ZrTe₃ [#11]; rev-vdW-DF2; formation energy -0.72 eV per atom